Computed values

When a Si–H defect pair (Si_B–H_i) in BN (F-43m) (charge +1, spin 1/2, about C3v symmetry, nucleus: N with 4 B at 1.56 to 1.60 Å and 1 H at 1.79 Å, 1.79 Å from the atom with the most spin, mean of 3 alike) is calculated with hybrid DFT (HSE06) (remark: this charge is never the stable one), the smallest-magnitude principal value of the ¹⁴N hyperfine tensor is 14.9 MHz, the ¹⁴N principal hyperfine coupling constant (middle by magnitude) is 15.1 MHz, the principal ¹⁴N hyperfine coupling constant of largest magnitude is 25.0 MHz and the core-polarization contribution to the ¹⁴N isotropic hyperfine coupling constant is -2.70 MHz. When a B–Li defect pair (B_Al–Li_Al) in w-AlN (charge -1, spin 1/2, about C1 symmetry, nucleus: N with 1 B at 1.60 Å and 2 Al at 1.95 to 1.96 Å, with the most spin) is calculated with hybrid DFT (HSE06), the smallest-magnitude principal value of the ¹⁴N hyperfine tensor is -9.32 MHz, the ¹⁴N principal hyperfine coupling constant (middle by magnitude) is -9.63 MHz, the principal ¹⁴N hyperfine coupling constant of largest magnitude is 101 MHz and the core-polarization contribution to the ¹⁴N isotropic hyperfine coupling constant is -36.7 MHz.